r2SCAN gives Ru diffusion along the Σ5 twist grain boundary on the (001) plane of fcc Ir (remark: this method missed its lab check) a migration barrier of the pair of substitutional Ru and a vacancy on Ir sites (along [310]) of 1.61 eV, a migration barrier of the pair of substitutional Ru and a vacancy on Ir sites (along [-130]) of 1.63 eV, a migration barrier of the Ru interstitial or interstitialcy (along [310]) of 1.07 eV and a migration barrier of the Ru interstitial or interstitialcy (along [-130]) of 1.07 eV.